DFT results

According to r2SCAN, BaTh2Si6 in P6/mmm has a net magnetic moment μ of 0.0 μ_B/atom. At the PBE level, CsPt2Zn in P63/mmc shows a net magnetic moment μ of 0.0 μ_B/atom. At the r2SCAN level, HfRuP in P-62m shows a net magnetic moment μ of 0.0 μ_B/atom. At the r2SCAN level, Cs3NbF8 in I-42m shows a net magnetic moment μ of 0.0 μ_B/atom. According to r2SCAN, Ca2ZrNbSb2 in P-4m2 has a net magnetic moment μ of 0.0 μ_B/atom. At the r2SCAN+rVV10 level, Ba2TeCl2 in P-3m1 shows a net magnetic moment μ of 0.0 μ_B/atom. According to r2SCAN+rVV10, NiRhP in P4/nmm has a net magnetic moment μ of 0.0 μ_B/atom. According to r2SCAN, Sm2MgSiO6 in R-3 (remark: 4f moments left out) has a net magnetic moment μ of 0.0 μ_B/atom. At the r2SCAN level, Cs3W2Mo4As6 in I4/mmm shows a net magnetic moment μ of 0.0 μ_B/atom. According to r2SCAN, Co2NiAl3 in P-3m1 has a net magnetic moment μ of 0.3 μ_B/atom. At the r2SCAN+rVV10 level, TlMgCl3 in P63/mmc shows a net magnetic moment μ of 0.0 μ_B/atom. According to r2SCAN, Sr5Ni3Ga2O14 in C2 has a net magnetic moment μ of 0.0 μ_B/atom. According to r2SCAN, Ti2IrGa8 in P4/mmm has a net magnetic moment μ of 0.0 μ_B/atom. According to r2SCAN, SmPt2Si2 in I4/mmm (remark: 4f moments left out) has a net magnetic moment μ of 0.0 μ_B/atom. According to r2SCAN+rVV10, K2La6Te7 in Fm-3m has a net magnetic moment μ of 0.0 μ_B/atom. According to r2SCAN, La6O8(O2) in Cm has a net magnetic moment μ of 0.0 μ_B/atom. According to r2SCAN, LiAuSb in F-43m has a net magnetic moment μ of 0.0 μ_B/atom. According to r2SCAN, LaCoSi3O9 in P-6c2 has a net magnetic moment μ of 0.0 μ_B/atom. At the r2SCAN level, TlLaF4 in P4/mmm shows a net magnetic moment μ of 0.0 μ_B/atom. According to r2SCAN, molybdomenite (PbSeO3) has a net magnetic moment μ of 0.0 μ_B/atom. At the r2SCAN level, CaLaCu4 in P6/mmm shows a net magnetic moment μ of 0.0 μ_B/atom. According to r2SCAN, PaPt6B2 in R-3m (remark: the magnetic order is undecided) has a net magnetic moment μ of 0.1 μ_B/atom. At the r2SCAN level, LiY3Br2 in P-3m1 shows a net magnetic moment μ of 0.1 μ_B/atom. According to r2SCAN+D4, CuNF in P-3m1 has a net magnetic moment μ of 0.0 μ_B/atom. According to LDA, LaNiGe3 in I4mm has a net magnetic moment μ of 0.0 μ_B/atom. According to r2SCAN+rVV10, BaBiO2I in Cmcm has a net magnetic moment μ of 0.0 μ_B/atom. At the r2SCAN level, Ni6InPo2 in I4mm shows a net magnetic moment μ of 0.0 μ_B/atom. According to r2SCAN, V3GaB5 in P-3m1 has a net magnetic moment μ of 0.0 μ_B/atom. According to r2SCAN, YOF in P-43m has a net magnetic moment μ of 0.0 μ_B/atom. At the r2SCAN+U level, NaVMoO6 in Cm shows a net magnetic moment μ of 0.0 μ_B/atom. According to r2SCAN+rVV10, CsAgBr2 in P-4m2 has a net magnetic moment μ of 0.0 μ_B/atom. At the r2SCAN level, TbNiGe2 in Cmcm (remark: 4f moments left out) shows a net magnetic moment μ of 0.0 μ_B/atom.